First-principles data

Compound & Space group & Method & Net moment [μB/atom] & observed \\
\hline
Ca12Co7FeO24 & P2, No. 3 & r²SCAN+U & 0.0 & - \\
Ni15ZnAl4 & P4/mmm, No. 123 & r²SCAN & 0.3 & - \\
MgCo5MnO12 & P1, No. 1 & r²SCAN+U+rVV10 & 0.0 & - \\
Sc4Co3Pt & Pmmm, No. 47 & r²SCAN & 0.1 & - \\
NbCoB & P21/m & r²SCAN & 0.0 & - \\
La2Rh4SbAs3 & P-4m2 & r²SCAN & 0.1 & - \\
Rb3Ag2PuCl9 & C2/m, No. 12 & r²SCAN+rVV10 & 0.0 & - \\
MgHf2Ni9 & P4/mmm, No. 123 & r²SCAN & 0.1 & - \\
MgZrNiPt & F-43m, No. 216 & r²SCAN & 0.0 & - \\
Fe2Sb & I4/mmm, No. 139 & r²SCAN & 0.0 & - \\
Eu(TeO3)Br & Pnma & r²SCAN & 1.0 & - \\
Ti2SbS6 & C2/m & r²SCAN+rVV10 & 0.0 & - \\
TiNiRh2 & P4/mmm & r²SCAN & 0.0 & - \\
Y3Fe7Ga2 & R-3m & r²SCAN & 1.1 & - \\
CeCuSe2 & P21/c & r²SCAN & 0.2 & - \\
Ba3InRh2O9 & P63/mmc, No. 194 & r²SCAN & 0.0 & - \\
Cu3TcCl8 & C2, No. 5 & r²SCAN & 0.0 & - \\
V4WRu5 & P4/mmm & r²SCAN & 0.2 & - \\
GdWO4Br (gadolinium bromotungstate) & P-1, No. 2 & r²SCAN & 0.0 & - \\
Co2MoGa & P4/mmm, No. 123 & r²SCAN & 0.0 & - \\
Ba2Sr6RhIr & Fm-3m & r²SCAN & 0.2 & - \\
EuMn2O5 & Pbam & r²SCAN+U & 1.6 & - \\
Ba4Sr5 & I4/mmm & r²SCAN & 0.0 & - \\
MnNi3 & C2/m, No. 12 & r²SCAN & 1.4 & Ni0.75Mn0.25 (Pm-3m): saturation moment per atom 1.02 μB (atomically ordered) \\
Ba8RhIr2 & C2/m, No. 12 & r²SCAN+rVV10 & 0.1 & - \\
Ni3Pd3Pt & R-3 & r²SCAN & 0.6 & - \\
Mn2C & Pbcn, No. 60 & r²SCAN & 1.8 & - \\
Nb2CoRh & P4/mmm, No. 123 & r²SCAN & 0.0 & - \\
Ta3MoSe2S6 & Imm2, No. 44 & r²SCAN+rVV10 & 0.0 & - \\
MnTeO4 & Cmmm, No. 65 & r²SCAN+U & 0.0 & - \\
Gd4Al4O11 & Pm, No. 6 & r²SCAN & 0.0 & - \\
Co(VO)2(PO4)2 & P21/c & r²SCAN+U & 0.0 & - \\